DFT results

When a Ge dangling bond (backed by two Si and one Ge) with Sb in place of the Ge near the interface of SiO2 on relaxed Si0.5Ge0.5(001) (Si0.5Ge0.5 side of interface 1, d = 0.9 Å) is calculated with DFT-r2SCAN (remark: one site in one model; not checked against measurements), the passivation reaction energy (negative if exothermic) exchanging atoms with rhombohedral Sb and Ge (Fermi level at mid-gap of Si0.5Ge0.5) is -0.71 eV.